Calculations on cobalt interstitial in amorphous SrTiO3 (charge state +2, averaged over cells) with r2SCAN+rVV10 on r2SCAN geometries (remark: not checked against measurements; a learned potential made the glass) yield an E_m for migration 10 Å away from the lowest-energy site of 2.08 eV.

With HSE06 ΔSCF on r2SCAN+rVV10 geometries, we obtain for a C atom (bonded to H and 2 C) of intact adsorbed hexafluoroacetylacetone (enol) on wurtzite ZnO(10-10) fluorinated to 11.9 F/nm² (coverage 0.75 × 10¹⁴ cm⁻²) (remark: its lab check passed, but had no case like this; the surface is metastable, as it has a lower form; at best metastable, as a reacted form is lower; a bond of the surface opens; less sure, as electrons probably drifted into a level that the hole pulls down) a C 1s binding energy (referenced to the vacuum level of the adsorbate-free surface, calibrated to one measured line) of 292.15 eV.

With G0W0@ωB97X-D3(BJ)//ωB97X-D3(BJ), we obtain for gaseous SiH2BrI (name: bromoiodosilane) a binding energy of occupied level 1, counted from the highest, with levels of like energy grouped of 10.2 eV, a binding energy of occupied level 2, counted from the highest, with levels of like energy grouped of 11.1 eV, a binding energy of occupied level 3, counted from the highest, with levels of like energy grouped of 12.6 eV, a binding energy of occupied level 4, counted from the highest, with levels of like energy grouped of 13.4 eV, a binding energy of occupied level 5, counted from the highest, with levels of like energy grouped of 13.9 eV and a binding energy of occupied level 6, counted from the highest, with levels of like energy grouped of 18.0 eV.

With binary-encounter-Bethe (BEB) theory on G0W0 levels//ωB97X-D3(BJ), we obtain for gaseous Hf(OiPr)2 (name: diisopropoxohafnium) (remark: not checked against measurements) an electron-impact total ionization cross section (TICS) at 50 eV of 25.6 Å², an electron-impact total ionization cross section (TICS) at 70 eV of 26.8 Å², an electron-impact total ionization cross section (TICS) at 100 eV of 26.0 Å², an electron-impact total ionization cross section (TICS) at 200 eV of 20.5 Å², an electron-impact total ionization cross section (TICS) at 500 eV of 12.1 Å² and an electron-impact total ionization cross section (TICS) at 1000 eV of 7.31 Å².

Calculations on Mg-substituted GaP (F-43m, Ga-site dopant fraction 6.25%, dopant concentration 1.5×10²¹ cm⁻³) (periodic dopants in charge state q = 0, undoped lattice parameters from r2SCAN, w/o SOC) with HSE06 on r2SCAN geometries (remark: not checked against measurements) yield a Fermi level position below the valence band maximum of 0.304 eV and an E_CBM − E_F of 2.550 eV.

With r2SCAN with a full core hole, we obtain for an O atom (neighbours Zn at 1.96 Å (which has 5 O), Zn at 1.99 Å (5 O), In at 2.11 Å (6 O), In at 2.25 Å (6 O)) in amorphous indium gallium zinc oxide with an atomic ratio of In:Ga:Zn = 2:1:2 (melt-quench model no. 7, without defects, 1 eV smearing, energy calibration from the experimental ZnO peak position) (remark: such values missed their lab check; a learned potential made the glass) an onset energy of the oxygen K-edge NEXAFS spectrum at the 0.25 Mb level of 531.91 eV, an O K-edge absorption centroid position in the 528–548 eV window of 538.81 eV, a photon energy of the 1st of 4 absorption maxima at the oxygen K edge of 533.5 eV, an O K-edge absorption peak energy (2nd of 4 peaks) of 536.7 eV, an O K-edge XAS peak energy E_peak (3rd of 4) of 538.9 eV and an oxygen K-edge absorption peak energy (4th of 4 peaks) of 546.0 eV.

With r2SCAN+rVV10, we obtain for the reaction Ge-Se + NH3 → Ge-NH2 + H-Se of one molecule with one Ge-Se bond in amorphous GeSe2 (at one 2.35 Å bond picked as typical, with the attacked Ge bonded to 4 Se, and the leaving Se to 2 Ge at an angle of 107° to the bond, with the molecule beside it, before it reacts) (remark: a learned potential made the glass) a leaving-group distance d(Ge–Se_lg) at the attacked Ge of 2.35 angstrom, a d(Ge–N) between the attacked atom and the N from the molecule of 4.44 angstrom, a distance between the attacking molecule's nitrogen and the transferring hydrogen of 1.02 angstrom and a distance between the leaving Se and the transferred H of 5.49 angstrom.

Calculations on gaseous S(O)H (name: hydridooxosulfur) with binary-encounter-Bethe (BEB) theory on G0W0 levels//ωB97X-D3(BJ) (remark: not checked against measurements) yield an electron-impact total ionization cross section (TICS) at 100 eV of 5.16 Å², an electron-impact total ionization cross section (TICS) at 200 eV of 4.19 Å², an electron-impact total ionization cross section (TICS) at 500 eV of 2.50 Å² and an electron-impact total ionization cross section (TICS) at 1000 eV of 1.53 Å².

Calculations on an S atom (in F3S, which has no bond to the surface; bonded to 3 F) of reacted SF6 (split into F3S (with no bond to the surface) and 3 × F (on Al)) on clean Al(111) surface (coverage 0.91 × 10¹⁴ cm⁻²) with RPBE ΔSCF on r2SCAN+rVV10 geometries (remark: its lab check passed, but had no case like this; other products may be lower; a charge-transfer final state, so the main line may lie higher) yield a S 2p3/2 binding energy (referenced to the Fermi level, calibrated to one measured line) of 166.38 eV.

Calculations on the homogeneous gas reaction in which Rh(CH2CHCH2)3 and GeH4 swap ligands to yield RhH(CH2CHCH2)2 and GeH3CH2CHCH2 with ωB97X-D3(BJ) yield an entropy of the singlet transition state relative to the separated reactants at 298 K and 1 bar of -151.8 J/(mol K) and a zero-point energy of the singlet transition state relative to the separated reactants of 8.0 kJ/mol.

With HSE06, we obtain for a K-for-Al substitution (K_Al) in magnesium aluminate spinel (space group Fd-3m, cubic) (remark: a charge may not be stable) a highest stable charge state of 2 e.

With HSE06 on r2SCAN geometries, we obtain for an O atom (bonded to 2 In and 2 Zn; 3.87 Å from the defect) at interstitial H (charge +1; as a hydroxyl; nearest metals In at 2.5 Å, Ga at 2.6 Å, In at 2.7 Å, In at 2.7 Å and In at 2.7 Å) in amorphous In-Ga-Zn oxide (In:Ga:Zn = 3:1:1) (remark: such values missed their lab check; a learned potential made the glass) a ¹⁷O C_Q of 2.64 MHz.

With r2SCAN, we obtain for a substrate-free layer, 1.13 nm thick, parallel to the (110) plane of molybdenum disilicide (MoSi2) (space group I4/mmm, tetragonal) (slab of 5 atomic layers, ordered Cl adlayer (5.6 atoms/nm²) on the top surface, 300 K, transport along [1-1-1], projected onto atomic spheres) a fraction of the ballistic conductance carried by the adsorbed Cl atoms of 7.7 %, a fraction of the ballistic conductance carried by layer 1 from the top (Mo/Si) of 34.5 %, a fraction of the ballistic conductance carried by layer 2 from the top (Mo/Si) of 5.5 %, a fraction of the ballistic conductance carried by layer 3 from the top (Mo/Si) of 6.7 %, a fraction of the ballistic conductance carried by layer 4 from the top (Mo/Si) of 8.6 % and a fraction of the ballistic conductance carried by layer 5 from the top (Mo/Si) of 37.0 %.

With HSE06, we obtain for a Ge dangling bond (backed by two O and one Ge) with added Cl near the interface of GeO2 on Ge(001) (model 2) (1.2 Å from interface 1 on the amorphous GeO2 side) (remark: one site in one model) a total spin magnetization in charge state 0 of 0.00 Bohr magnetons, a shortest bond length of the Cl atom, to Ge, charge state 0 of 2.128 angstrom and a Q(Cl) from IAO analysis, charge state 0 of -0.22 e.

With DD-r2SCAN, we obtain for the Al-Al pair (Al_Zr–Al_Zr) in monoclinic zirconia (space group P21/c, monoclinic) (ground-state configuration in each charge state) (remark: not checked against measurements) a V_rel (q = -2, E_F = VBM) of -3.6 Å³, a relaxation volume for q = -2, E_F at the CBM of -4.3 Å³, a gradient of formation energy against tensile biaxial strain, (001) plane, charge -2, p-type limit (E_F at VBM) of 261 meV/% and a dE^f/dε under [100] uniaxial tension, charge state -2, E_F = E_V of -42 meV/%.

With PBEsol, we obtain for a single Co adatom on Cu(100) with Ta in a quarter of its top layer (remark: not checked against measurements; the adatom is metastable, as it's lower once it enters or rearranges the surface; it may sink or react before it hops; the adatom is partly embedded, or the surface buckles under it; the added element's arrangement is assumed) a minimum activation energy for surface diffusion by hopping of 0.748 eV and an exchange diffusion barrier with a surface atom of 0.788 eV.

Calculations on O on As's site next to interstitial H in zinc-blende GaAs (space group F-43m) (net spin 0 μB at charge +2 and 1 μB at charge +1) with r2SCAN (remark: one charge is never the lowest (negative U); such energies were too low in their lab check) yield a vertical photoluminescence energy for electron capture at charge +2 of 0.17 eV and a vertical photoionisation energy for hole release from charge state +2 of 0.79 eV.

With ωB97X-D3(BJ), we obtain for the gas-phase protolysis Rh(MeCp)(chd) + CH3SH → Rh(CH3S)(chd) + MeCpH (MeCpH: 1-methylcyclopentadiene, chd: 1,3-cyclohexadiene) a ΔS_r(T = 298 K, P = 1 bar) of 20.0 J/(mol K) and a vibrational zero-point term in Δ_rH of 3.1 kJ/mol.

With r2SCAN, we obtain for GaN (P63mc) with Sn on 6.25% of the N sites (2.7×10²¹ cm⁻³) (periodic array of neutral dopants, at the undoped r2SCAN lattice, site symmetry 3m) (remark: not checked against measurements) an avg. NN bond length at the Sn atom of 2.314 angstrom, a shortest bond length around Sn of 2.307 angstrom, a maximum Sn–ligand bond length of 2.316 angstrom, an off-centre displacement of tin of 0.23 angstrom and an average bond length of the replaced host atom before doping of 1.948 angstrom.

With HSE06-D3(BJ)//r2SCAN+rVV10, we obtain for the etch step (*Si)2(*SiCl)Si• + Cl2(g) → (*Si)2(*SiCl)SiCl + Cl(g) (the dangling bond taking Cl from Cl2) on Cl-terminated Si(100)-(2×1) (one Cl per dimer atom) (1.18 nm² supercell) (remark: its k-points omit Γ, so the gap may be too wide) a theoretical pre-reaction bandgap of the thin slab with surface states of 1.48 eV, an E_HOMO (slab, before reaction, vs. vacuum) of -6.32 eV, an energy of the lowest unoccupied state of the initial slab, referenced to vacuum of -4.84 eV, a theoretical electronic band gap of the thin slab model at the end of the step, including surface states, with any evolved gas removed of 1.95 eV, a vacuum-aligned highest occupied level of the product slab, free of gaseous products of -6.55 eV and a vacuum-referenced energy of the slab's lowest unoccupied state after reaction and desorption of any volatile product of -4.59 eV.

With optB86b-vdW on r2SCAN geometries, we obtain for vacancy-mediated Ti diffusion in nickel disilicide (NiSi2) (space group Fm-3m, cubic) (substitutional on the Ni site, paired with V_Ni) (remark: not checked against measurements; an upper bound; activation energies built on it missed their lab check) an E_m (3D) of 2.03 eV and an energy of the highest solute–vacancy exchange transition state above the lowest-energy solute–vacancy pair of 2.03 eV.

With harmonic transition-state theory on optB88-vdW//rev-vdW-DF2, we obtain for Al(C2H5)3* → Al(C2H5)2* + C2H5* over RhAl(110) terminated by Al and Rh, CH2CHCH2 precoverage 3.0 nm⁻² (1.01 nm² surface supercell) (remark: the same calculation in rev-vdW-DF2 missed its lab check on clean surfaces' barriers; it may split as it lands; the barrier may be too high, as the path starts above the reactants' lowest state; no saddle was found on the path; may be too fast, as any rise to the separated fragments isn't counted) a log10 of the forward rate constant in s⁻¹ at 200 °C of 6.3, a log10 of the forward rate constant in s⁻¹ at 300 °C of 7.4 and a log10 of the forward rate constant in s⁻¹ at 400 °C of 8.2.

Measurements on ZnSe (F-43m) find a defect level above the valence band of 1.75 eV (for Ti, donor (0/+), substitutional on cation site). Calculations on a Ti-for-Zn substitution (Ti_Zn) in cubic zinc selenide (ground-state configuration in each charge state) with HSE06 (remark: not checked against measurements) yield a (+/0) charge transition level above the VBM of 1.37 eV, a pressure dependence of the (+1/0) level above E_V, d(E_T − E_V)/dP of -3 meV/GPa and a d(E_C − E_T)/dp, +1/0 level of 75 meV/GPa.

With HSE06, we obtain for W on Ga's site with added H near the interface of amorphous SiO2 on amorphous InGaZnO4 (model 2) (6.8 Å from interface 1 on the amorphous InGaZnO4 side) (remark: one site in one model; includes a wider rearrangement of the stack; an unsure charge correction; not checked against measurements) a ΔE of the passivation reaction with H2 molecules as reference, E_F = midgap of a-InGaZnO4 (ΔE < 0 exothermic) of -1.71 eV.